First-principles data

[r2SCAN-D4//ωB97X-D3(BJ)] gas-phase dissociation Te(NMe2)(OH) → Te(NMe2) + OH (remark: not checked against measurements): ΔE_diss(0 K) = 2.59 eV
[ωB97M-V//ωB97X-D3(BJ)] gas-phase fragmentation of the ZrF2Cl⁻ anion to ZrFCl⁻ and atomic fluorine (remark: not checked against measurements; a ground state's spin is unsure): dissociation energy D_0 = 6.71 eV